First-principles data

compound & system & theory & remark & result \\
\hline
breaking of the Zn-Te bond in a cluster model of ZnTe, Zn(OH)(H2O)2-TeH, on reaction with OH⁻ in the aqueous phase & reactants plus 3 explicit H2O, etchant conc. 1 M, hydrolysis route & ωB97M-V/C-PCM//B3LYP-D4 & this method missed its lab check; includes the metal's uptake of water; the metal may hold too few waters & G(reactant complex) − G(separated reactants) at 25 °C -48.9 kJ mol⁻¹; Gibbs energy at 25 °C of the activated complex (forming Zn···O, breaking Zn···Te) minus that of the isolated reactants -3.9 kJ mol⁻¹; relative free energy of the product complex (PC) at 25 °C, with the sum of the isolated reactants set to zero -12.0 kJ mol⁻¹ \\
oxidation by aqueous H2SO5 of the Si-Si bond at a (100)-like Si(OH)F-Si edge site of the H-terminated Si10 cage model of silicon & 1 mol dm⁻³ preassociated etchant, 3 further water molecules treated explicitly, oxidation in more than one elementary step & ωB97M-V/C-PCM//B3LYP-D4 & this method missed its lab check & G(reactant complex) − G(separated reactants) at 25 °C 21.1 kJ mol⁻¹; ΔG‡(TS1) vs. separated reactants (Si–O formation + H transfer, 25 °C) 71.0 kJ mol⁻¹; ΔGIM relative to the sum of the isolated reactants (adduct intermediate, T = 25 °C) 77.8 kJ mol⁻¹; free energy of the second transition state (Si–O bond forming, Si–Si and O–O bonds breaking, hydrogen transfer) with respect to the isolated reactants at 25 °C 91.5 kJ mol⁻¹; relative free energy of the product complex (PC) at 25 °C, with the sum of the isolated reactants set to zero -509.7 kJ mol⁻¹ \\
the aqueous cleavage of the Si-O bond of Si(CH3)2-O in the ring Si(CH3)2O(SiH2O) (a cluster model of a low-k organosilicate) by HF2⁻ & 3 further explicit waters, etchant at 1 mol/L, associative path & PBE0-D3(BJ)/SMD//B3LYP-D4 & this method missed its lab check & G(reactant complex) − G(separated reactants) at 25 °C 29.5 kJ mol⁻¹; ΔG‡(TS1) vs. separated reactants (Si–F formation + H transfer, 25 °C) 38.5 kJ mol⁻¹; ΔGIM relative to the sum of the isolated reactants (adduct intermediate, T = 25 °C) 12.7 kJ mol⁻¹; relative free energy of the product complex (PC) at 25 °C, with the sum of the isolated reactants set to zero -74.3 kJ mol⁻¹ \\
breaking of the Mo-O bond in a cluster model of MoO3, MoO2(OH)-OMoO2OH, on reaction with OH⁻ in the aqueous phase & reactants plus 2 explicit H2O, etchant conc. 1 M, hydrolysis route & r2SCAN-D4/SMD//B3LYP-D4 & this method missed its lab check; includes the metal's uptake of water; the metal may hold too few waters; forms with a further bridge, which can be much lower, were left out & G(reactant complex) − G(separated reactants) at 25 °C -120.6 kJ mol⁻¹; G(TS) − ΣG(isolated reactants) for Mo–O bond cleavage at 25 °C -85.8 kJ mol⁻¹; relative free energy of the product complex (PC) at 25 °C, with the sum of the isolated reactants set to zero -99.4 kJ mol⁻¹ \\
aqueous-phase H3O⁺-promoted hydrolysis of the Si–O linkage in Si(OH)3-OH & cluster-continuum, 1 added explicit waters, etchant at 1 M, addition–elimination via an adduct & ωB97M-V/SMD//B3LYP-D4 & this method missed its lab check; with so few waters the separated reactants lie too high, so the etchant seems too reactive & G(reactant complex) − G(separated reactants) at 25 °C 23.1 kJ mol⁻¹; ΔGIM relative to the sum of the isolated reactants (adduct intermediate, T = 25 °C) 55.9 kJ mol⁻¹; relative free energy of the product complex (PC) at 25 °C, with the sum of the isolated reactants set to zero 23.3 kJ mol⁻¹ \\
Si(OSiH3)(CH3)2–OSiH3 + H2F3⁻(aq) (Si–O cleavage, low-k SiCOH cluster model) & with 3 extra explicit water molecules and 1 M etchant, via an associative route & LC-ωPBE-D3(BJ)/SMD//B3LYP-D4 & this method missed its lab check & G(reactant complex) − G(separated reactants) at 25 °C 35.6 kJ mol⁻¹; G(TS1) − ΣG(isolated reactants) at 25 °C (Si–F bond formation and 2 H transfers) 78.2 kJ mol⁻¹; ΔGIM relative to the sum of the isolated reactants (adduct intermediate, T = 25 °C) 70.5 kJ mol⁻¹; Gibbs energy of the Si–O cleavage transition state (TS2) at 25 °C measured from the reactants at infinite separation 74.4 kJ mol⁻¹; relative free energy of the product complex (PC) at 25 °C, with the sum of the isolated reactants set to zero 34.8 kJ mol⁻¹ \\
Ga(OH)2(H2O)-OSn(OH)3 + H3PO4 reaction in water (Ga-O cleavage, cluster model of In, Ga, Zn or Sn oxide, e.g. IGZO, ITO) & pathway with the entering group first bound to the metal, at 1 M etchant with 3 more explicit waters & ωB97M-V/C-PCM//B3LYP-D4 & this method missed its lab check; includes the metal's uptake of water; the metal may hold too few waters; forms with a further bridge, which can be much lower, were left out & G(reactant complex) − G(separated reactants) at 25 °C -91.7 kJ mol⁻¹; relative free energy of the product complex (PC) at 25 °C, with the sum of the isolated reactants set to zero -85.4 kJ mol⁻¹ \\
aqueous cleavage of the Sn-O bond of Sn(CH3)(OH)2-OSn(OH)2CH3 (a cluster model of a tin-oxo resist) by water (helped by NH3) & reactants plus 3 explicit H2O, etchant conc. 1 M, hydrolysis route & ωB97M-V/SMD//B3LYP-D4 & this method missed its lab check; includes the metal's uptake of water; the metal may hold too few waters; forms with a further bridge, which can be much lower, were left out & G(reactant complex) − G(separated reactants) at 25 °C -33.0 kJ mol⁻¹; G(TS) − ΣG(isolated reactants) for Sn–O bond cleavage at 25 °C 0.3 kJ mol⁻¹; relative free energy of the product complex (PC) at 25 °C, with the sum of the isolated reactants set to zero -18.3 kJ mol⁻¹ \\